Compound & Case & Functional & Remark & Result \\
\hline
clean Cu(111) surface & C atom (bonded to 3 H and O; one of 4 alike) of intact adsorbed Ge(OMe)4, coverage 1.14 per nm² & RPBE ΔSCF on r2SCAN+rVV10 geometries & its lab check passed, but had no case like this; at best metastable, as a reacted form is lower; the hole is probably overscreened in this small cell; a charge-transfer final state, so the main line may lie higher & core-level C 1s binding energy (from the Fermi level, calibrated to one measured line) 286.20 eV \\
hydroxylated m-HfO2(-111) surface with terminal OH, bridging OH and H2O coverages of 2.3, 2.3 and 2.3 nm⁻² & C atom (in C4H10AlO; bonded to H, O and 2 C) of the adsorbed product of the step O-H* + AlMe2(OiPr) → O-AlMe(OiPr)* + CH4, coverage 0.76 per nm² & PBEsol ΔSCF on r2SCAN+rVV10 geometries & its lab check passed, but had no case like this; the product may have lower forms & core-level C 1s binding energy (from the vacuum level of the adsorbate-free surface, calibrated to one measured line) 291.40 eV \\
hydroxyl-covered wurtzite-type ZnO(0001) bearing 5.6 bridge-bonded OH groups per square nanometer & C atom (in CH3In; bonded to 3 H and In) of the adsorbed product of the step O-H* + O-InMe2* → (O)2InMe* + CH4 (earlier: InMe3 binds at O-H and loses Me as CH4), coverage 0.92 per nm² & r2SCAN ΔSCF on r2SCAN+rVV10 geometries & its lab check passed, but had no case like this; the slab has an unscreened polarization field; the slab's own field lowers the top's lines by roughly 0.2 eV against the substrate's; the product may have lower forms & core-level C 1s binding energy (from the vacuum level of the adsorbate-free surface, calibrated to one measured line) 287.68 eV \\
(101)-oriented α-cristobalite SiO2 with a single-silanol surface concentration of 4.9 × 10¹⁴ cm⁻² & C atom (in a molecule with no bond to the surface; bonded to 3 H and N; one of 6 alike) of intact adsorbed B(NMe2)3, coverage 0.61 per nm² & HSE06 ΔSCF on r2SCAN+rVV10 geometries & its lab check passed, but had no case like this & core-level C 1s binding energy (from the vacuum level of the adsorbate-free surface, calibrated to one measured line) 291.28 eV \\
bare Pt(111) & C atom (bonded to 2 H and C, and to Pt of the surface; one of 2 alike) of intact adsorbed C2H4, coverage 0.94 per nm² & RPBE ΔSCF on r2SCAN+rVV10 geometries & - & core-level C 1s binding energy (from the Fermi level, calibrated to one measured line) 283.38 eV \\
bare NiSi(010), in the setting Pnma, whose b is the shortest axis & C atom (bonded to H, N and C, and to Si of the surface) of intact adsorbed pyrrole, coverage 0.89 per nm² & r2SCAN ΔSCF on r2SCAN+rVV10 geometries & its lab check passed, but had no case like this; the thin slab distorts; the surface is metastable, as it has a lower form & core-level C 1s binding energy (from the Fermi level, calibrated to one measured line) 285.41 eV \\
bare Co(0001) & C atom (bonded to N and 2 C) of intact adsorbed benzotriazole, coverage 1.19 per nm² & r2SCAN ΔSCF on r2SCAN+rVV10 geometries & its lab check passed, but had no case like this & core-level C 1s binding energy (from the Fermi level, calibrated to one measured line) 285.96 eV \\
Cl-terminated Si(111) (one Cl per top-layer Si atom) & C atom (in C4H10AlO; bonded to 3 H and Al) of reacted AlMe2(OiPr) (split into C4H10AlClO (with Cl from the slab, with no bond to the surface) and CH3 (on Si)), coverage 0.87 per nm² & PBEsol ΔSCF on r2SCAN+rVV10 geometries & its lab check passed, but had no case like this; other products may be lower & core-level C 1s binding energy (from the vacuum level of the adsorbate-free surface, calibrated to one measured line) 288.98 eV \\
clean Ru(0001) surface & C atom (bonded to 3 H and C, and to Ru of the surface) of intact adsorbed W(NtBu)2(NMe2)2, coverage 0.63 per nm² & RPBE ΔSCF on r2SCAN+rVV10 geometries & its lab check passed, but had no case like this; partly dissociated, with a bond stretched by over 18%; at best metastable, as a reacted form is lower & core-level C 1s binding energy (from the Fermi level, calibrated to one measured line) 284.35 eV \\
pristine am-Al2O3 surface & C atom (bonded to H, 2 C and Ru; one of 10 alike) of intact adsorbed RuCp2, coverage 0.90 per nm² & r2SCAN ΔSCF on r2SCAN+rVV10 geometries & its lab check passed, but had no case like this; one small patch, and a learned potential made the glass; a bond of the surface opens & core-level C 1s binding energy (from the vacuum level of the adsorbate-free surface, calibrated to one measured line) 291.86 eV \\
hydroxylated anatase TiO2(001) slab with 4.7 terminally bound OH per nm² of surface & C atom (in C4H12NSi; bonded to 2 H, N and C; one of 2 alike) of the adsorbed product of the step O-H* + SiH2(NEt2)2 → O-SiH2(NEt2)* + HNEt2, coverage 0.78 per nm² & HSE06 ΔSCF on r2SCAN+rVV10 geometries & its lab check passed, but had no case like this; the real surface's full reconstruction is left out; the product may have lower forms & core-level C 1s binding energy (from the vacuum level of the adsorbate-free surface, calibrated to one measured line) 290.67 eV \\
hydroxylated m-ZrO2(-111) at a bridging OH coverage of 4.5 nm⁻² & C atom (bonded to 2 N, and to Zr of the surface) of intact adsorbed 1,3-dimethylimidazol-2-ylidene, coverage 0.75 per nm² & PBEsol ΔSCF on r2SCAN+rVV10 geometries & its lab check passed, but had no case like this; a bond of the surface opens & core-level C 1s binding energy (from the vacuum level of the adsorbate-free surface, calibrated to one measured line) 290.49 eV \\